Simulation summary

Formula, Symmetry, Method, Result
RbKPd, F-43m, r2SCAN, mean atomic volume 41.5 Å³ per atom
AgCrP2S6, P2/c, r2SCAN, spin polarisation of the current along its most favourable direction 0.0 %; maximum altermagnetic splitting ΔE_max 0.00 eV; mean altermagnetic band splitting 0.000 eV
Cs3Sb7, R3m, r2SCAN+rVV10, mean atomic volume 49.1 Å³ per atom
MnF, R-3m, HSE06, maximum atomic magnetic moment μ_max 4.10 Bohr magnetons; net magnetization 0.00 T; energy advantage of parallel spin alignment over the best alternative arrangement -196 meV per magnetic atom